Simulation summary

When the initial uptake of (cyclopentadienyl)trimethoxohafnium after the inhibitor aniline (100 Pa; a full layer wherever it stays) on bare W(110) versus amorphous Si3N4 with 4.3 NH2 and 4.3 NH per nm² (precursor at 10 Pa) is calculated with transition-state theory on rev-vdW-DF2//r²SCAN+rVV10 (no better than guessing on published processes) (remark: this method missed its lab check on sticking probabilities; first steps on ideal surfaces, not a film's selectivity; one patch of a glass that a learned potential made; the slab has a lower form; this approach missed its lab check on selectivity; uptake on W(110) is rough), the log10 of the uptake rate on W(110) over that on Si3N4 (150 °C) is -0.2, the log10 of the uptake rate on W(110) over that on Si3N4 (250 °C) is -0.8 and the log10 of the uptake rate on W(110) over that on Si3N4 (350 °C) is -1.0.